- cleavage of bromine from surface-bound SiBr$_2$I$_2$, with SiBrI$_2$ and Br both staying adsorbed, on tetragonal MoSi$_2$(112) terminated by silicon: harmonic transition-state theory on rev-vdW-DF2 (remark: this method missed its lab check on barriers; an adsorbate has partly split; the barrier may be far too high, as the path may not begin at the reactant's lowest pose; the saddle is mainly another motion than the bond's breaking) 200 °C forward rate constant, log10(k/s⁻¹) -2.2, 300 °C forward rate constant, log10(k/s⁻¹) 0.3, 400 °C forward rate constant, log10(k/s⁻¹) 2.1
- RhSi [Pnma], Rh-Si divacancy: DFT-r2SCAN (remark: this method missed its lab check on diffusion in compounds; a lower path may exist) activation energy for migration along [100] 1.58 eV, activation energy for diffusion along a (formation + migration), stoichiometric crystal at 300 °C 4.99 eV, migration energy along the b axis 1.55 eV, activation energy for diffusion along b (formation + migration), stoichiometric crystal at 300 °C 4.96 eV, E$_m$ (∥ b) from the lowest metastable minimum on the path 1.30 eV, migration energy along the c axis 2.14 eV
- amorphous InGaZnO_x (In/Ga/Zn molar ratio 1/1/2), O atom (neighbours Ga at 1.80 Å (which has 4 O), In at 2.12 Å (4 O), Zn at 2.17 Å (4 O), Zn at 2.32 Å (4 O); 2.92 Å from the defect) at an O vacancy (charge +1; the missing O was bonded to 1 In and 2 Zn; nearest metals Zn at 2.0 Å, Zn at 2.3 Å, In at 2.3 Å, Ga at 3.3 Å and Ga at 3.5 Å): HSE06 on r2SCAN geometries (remark: a learned potential made the glass; it may ionize in a larger cell; this form is never the stable one in HSE06) atomic s spin population ρ$_s$ in the PAW sphere 0.007 electrons, p-projected spin density integrated over the atomic PAW sphere 0.049 electrons
- GeH$_3$-SnH$_3$ + HO$_2$⁻ reaction in aqueous solution (Ge–Sn bond oxidation, GeSn cluster model), oxidation by a one-step mechanism, 1 mol dm⁻³ etchant, 3 explicit water molecules added: r2SCAN-D4/SMD//B3LYP-D4 (remark: this method missed its lab check) ΔG‡ at 25 °C (maximum rise in G from the reactants or any prior minimum) 65.6 kJ mol⁻¹, log10 of the pseudo-first-order Eyring rate constant per bond in s⁻¹ at 25 °C and 1 mol/L etchant 1.3
- gas-phase dissociative electron attachment e⁻ + SiMe(NH2)3 → Si(NH2)3⁻ + CH3: r2SCAN-D4//ωB97X-D3(BJ) (remark: not checked against measurements) thermochemical onset at 0 K 3.12 eV
- free-standing slab model of the (110) surface of polar orthorhombic Pmn2_1 HfO$_2$ containing 5 cation layers, hkl for a 3.4 × 5.1 × 3.8 Å cell, ε$_{biax}$ = -1.5%, bare: PBEsol on r2SCAN+rVV10 geometries (remark: not checked against measurements) surface energy γ (mean of both faces, relative to the equally strained crystal) 1.24 J m⁻², energy relative to the unstrained bulk monoclinic (P21/c) phase 481.8 meV per cation, energy of the corresponding bulk at the same strain with respect to unstrained monoclinic (P21/c) bulk 131.7 meV per cation, abs(E$_{vac}$(top face) − E$_{vac}$(bottom face)) 0.00 eV
- isolated neutral Rb–Os atom pair, lowest-lying state found, central collision (b = 0), energy in the centre-of-mass frame: scalar-relativistic CCSD(T) (remark: not checked against measurements) internuclear separation at closest approach for E = 300 eV 0.944 angstrom, internuclear separation at closest approach for E = 1000 eV 0.698 angstrom, internuclear separation at closest approach for E = 3000 eV 0.513 angstrom
- a-In-Ga-O (cation ratio In:Ga = 1:5), Ga atom (neighbours O at 1.82, 1.84 and 1.86 Å; nearest metal Ga at 3.00 Å; 1.66 Å from the defect) with the most spin in its sphere at an O vacancy (charge +1; the missing O was bonded to 1 In and 2 Ga; nearest metals Ga at 1.7 Å, In at 1.9 Å, Ga at 2.3 Å, Ga at 3.2 Å and Ga at 3.4 Å): DFT-r2SCAN (remark: a learned potential made the glass; this form is never the stable one in HSE06) atomic s spin population ρ$_s$ in the PAW sphere 0.075 electrons, p-projected spin density integrated over the atomic PAW sphere 0.094 electrons, d-projected spin population within the atomic PAW sphere 0.015 electrons
- aqueous-phase [Co(C$_2$H$_4$NO$_2$)(H$_2$O)$_4$]+, octahedral, quartet, ligand bound by 1 amine N and 1 carboxyl O; ligand, in any protonation state: glycinate: B3LYP-D4/C-PCM with no outer waters length of the O–H bond to the most positive H atom 0.971 angstrom, ZPE correction 440.0 kJ mol⁻¹, coordination number of Co 6
- the gas-phase reaction SiHBr3 → SiBr2 + HBr: CCSD(T)//PBE0-D3(BJ) (remark: the same calculation in ωB97M-V missed its lab check on main-group barriers) one-step enthalpy of activation, 298 K 257.7 kJ mol⁻¹
- NH$_2$⁺ + ZrF$_2$ + 2e⁻ fragmentation channel of gas-phase ZrF$_2$(NH$_2$) under electron impact: r2SCAN-D4//ωB97X-D3(BJ) (remark: not checked against measurements; a ground state's spin is unsure) thermochemical onset at 0 K 15.55 eV
- aqueous-phase association [Hf(OH)$_4$(H$_2$O)$_2$] + C$_2$H$_4$O$_2$ ⇌ [Hf(C$_2$H$_3$O$_2$)(OH)$_3$(H$_2$O)$_3$], ligand, in any protonation state: acetate: PBE0-D3(BJ)/SMD//B3LYP-D4 with 12 explicit outer waters (remark: not checked against measurements, and ωB97M-V/SMD's mean absolute error on binding constants is 1.8 log units) base-10 logarithm of the equilibrium constant at 25 °C 2.6
- vacant O site near the boundary between non-crystalline Al$_2$O$_3$ and non-crystalline In$_3$GaZn$_2$O$_8$, site in the amorphous In$_3$GaZn$_2$O$_8$ film, 1.4 Å off interface 2, bonds to 1 gallium, 2 indium and 1 zinc: DFT-r2SCAN (remark: one site in one model; shallow levels aren't counted; a lower structure may be missing) lowest-formation-energy charge state across the whole amorphous In$_3$GaZn$_2$O$_8$ band gap 2 e
- CHCCHCHCHCHO* + O* -> CHCCHCCHCHO* + OH* on Ru (0001): harmonic transition-state theory on RPBE//rev-vdW-DF2 log10 k$_{fwd}$ (s⁻¹ per site, unit coverages) at 200 °C -2.1, log10 k$_{fwd}$ (s⁻¹ per site, unit coverages) at 300 °C 0.6, log10 k$_{fwd}$ (s⁻¹ per site, unit coverages) at 400 °C 2.5, log10(k$_{rev}$/s⁻¹) at 300 °C, per site at unit coverages 3.5
- amorphous Al$_2$O$_3$ with 7.2 OH/nm², reaction nPrCOOH → C4H7O2* + H* (by O-H scission; nPrCOOH = butanoic acid), supercell area of 1.11 nm²: r2SCAN+rVV10 (remark: one patch of a glass that a learned potential made; the slab has a lower form) q$_{Bader}$ of the reacting Al atom at the transition state 2.60 e, q$_{Bader}$ of the reacting H atom at the transition state 0.63 e
- OH⁻-induced splitting of SiH$_2$(OH)-Ge(GeH$_3$)$_3$ (SiGe model cluster) at its Si–Ge bond under aqueous conditions, 3 additional explicit water molecules, 1 M etchant, associative mechanism: PBE0-D3(BJ)/SMD//B3LYP-D4 (remark: this method missed its lab check; the change with temperature is unreliable; ωB97M-V's barriers for Ge and SiGe are far above those from measured etch rates) log10 of the pseudo-first-order Eyring rate constant per bond in s⁻¹ at 80 °C and 1 mol/L etchant 3.9
- 4H-carborundum [P6$_3$mc], Fe$_{i}$, μ$_{tot}$(q = +1) = 3 μB, μ$_{tot}$(q = 0) = 2 μB, q = +1 in a metastable atomic configuration: DD-r2SCAN ΔQ (+1/0) 0.81 amu^½ Å, largest atom displacement on changing charge state, +1/0 0.06 angstrom
- HF* → F* + H* on Si/Ti-terminated Ti$_5$Si$_3$(0001): rev-vdW-DF2 (remark: this method missed its lab check; the program warned about an electronic state) activation energy from the adsorbed reactant 0.02 eV, energy of the activated complex relative to the reactant in the gas phase -0.53 eV
- Cl⁻ + ZrO⁺ ion-pair channel of gas-phase ZrOCl under electron impact: r2SCAN-D4//ωB97X-D3(BJ) (remark: not checked against measurements) thermochemical onset at 0 K 8.16 eV
- amorphous In-Ga-Zn oxide (In:Ga:Zn = 1:3:2), O atom (bonded to 1 In, 2 Ga and 1 Zn at 1.92 to 2.10 Å), defect-free, quenched sample 1: DFT-r2SCAN (remark: such values missed their lab check; a learned potential made the glass) nuclear quadrupole coupling constant C_Q of ¹⁷O 2.51 MHz, electric field gradient asymmetry parameter 0.72
- Si$_{0.5}$Ge$_{0.5}$(100)-(2×1) at 1 ML H coverage (one H on each dimer atom), band of the rock of CH3 bonded to N (the 3rd highest in wavenumber of 3 such; 6 modes per cell) at the reacting site after the step Si-H* + Hf(NMe2)4 → Si-Hf(NMe2)3* + HNMe2, simulation cell of 1.2 nm²: DFT-PBEsol (remark: not checked against measurements; one random arrangement of the alloy; the product may have lower forms) out-of-plane IR intensity per cell 0.7 km/mol
- gaseous Ta(SiCl3)Cl4, name: tetrachloro(trichlorosilyl)tantalum: ωB97X-D3(BJ) largest ∠Cl–Ta–Si 127 °
- gas-phase reaction Al(dmap)I2 → Al(CH3NCH2CH(CH3)O)I2 + CH3, dmap: 1-dimethylamino-2-propoxide: a collision-limit estimate on PBE0-D3(BJ) with Lindemann falloff (remark: not checked against measurements) log k upper limit (base 10, k in s⁻¹) at 300 °C and 100 Pa N$_2$ -8.4
- isolated neutral H–Zr atom pair, lowest-lying state found, central collision (b = 0), energy in the centre-of-mass frame: scalar-relativistic CCSD(T) (remark: not checked against measurements) internuclear separation at closest approach for E = 1000 eV 0.1811 angstrom, internuclear separation at closest approach for E = 3000 eV 0.0960 angstrom
- NbNiTe$_5$ [Cmcm], r2SCAN-optimized geometry with lattice parameters a < b < c: r2SCAN+SOC + Boltzmann transport with a constant mean free path (remark: the same calculation in r2SCAN missed its lab check; without dispersion, so weakly bound layers or chains may lie too far apart; a component's sign depends on the scattering that is assumed; so anisotropic that a polycrystal's value can lie far from the mean) ordinary Hall effect (OHE) coefficient in a weak a-axis magnetic field at 295 K (negative for electrons) -44.0 ×10⁻¹⁰ m³/C, ordinary Hall effect (OHE) coefficient in a weak b-axis magnetic field at 295 K (negative for electrons) 7.16 ×10⁻¹⁰ m³/C, weak-field ordinary Hall constant at 295 K for a c-axis field (positive if hole-like) 9.45 ×10⁻¹⁰ m³/C, orientation-averaged normal Hall coefficient at 295 K (low field, negative for n-type conduction) -9.12 ×10⁻¹⁰ m³/C
- MoF6 adsorbed on α-cristobalite SiO2(101) with 2.4 OSiMe3 and 2.4 OH per nm², coverage 0.61 per nm², intact: ωB97M-V//r2SCAN+rVV10 (remark: not checked against measurements; one of several forms of this termination) adsorption energy E$_{ads}$ (negative = exothermic) -0.35 eV
- Cu(111)-supported Au4 cluster, unreacted on the surface: r2SCAN+rVV10 (remark: this method missed its lab check; a larger cell may hold a lower, longer shape) energy of the heaped or upright form less the flat-lying form 0.77 eV
- CHCCHC adsorbed on Ir(111) already carrying 5.8 O adatoms per square nanometre, A = 1.03 nm²: rev-vdW-DF2 net Bader charge of the adsorbate -0.51 e, ΔWF on adsorption -0.72 eV, highest harmonic vibrational frequency of the adsorbate 3067 cm-1
- InP (F-43m) with Te on 3.12% of the P sites (6.1×10²⁰ cm⁻³), periodic array of neutral dopants, at the undoped r2SCAN+rVV10 lattice, no spin-orbit coupling: TASK on r2SCAN geometries (remark: the same calculation in HSE06 missed its lab check) calculated ΔE$_g$ on doping (host-like band edges) -0.006 eV
- isolated neutral Na–La atom pair, lowest state found, referenced to the free atoms: scalar-relativistic LDA (remark: not checked against measurements) pair potential V(r) at r = 0.2 Å 10756.3 eV, pair potential V(r) at r = 0.25 Å 6622.6 eV, pair potential V(r) at r = 0.3 Å 4393.1 eV, pair potential V(r) at r = 0.35 Å 3028.0 eV, pair potential V(r) at r = 0.4 Å 2125.4 eV, pair potential V(r) at r = 0.45 Å 1530.2 eV
- isolated neutral Te–Tl atom pair, different orbitals for different spins, lowest state found: scalar-relativistic r2SCAN twice the total spin projection (2S_z) at 0.4 Å 3, twice the total spin projection (2S_z) at 0.45 Å 3, twice the total spin projection (2S_z) at 0.5 Å 3, twice the total spin projection (2S_z) at 0.6 Å 5, twice the total spin projection (2S_z) at 0.7 Å 3, twice the total spin projection (2S_z) at 0.8 Å 3
- AlN (wurtzite), Be content 16.7% and Si content 16.7% of cation sites, unstressed, disorder represented by a single Al$_{32}$Be$_8$Si$_8$N$_{48}$ quasirandom cell: r2SCAN+rVV10 (remark: not checked against measurements) lattice parameter a 3.038 angstrom, cell length c 4.872 angstrom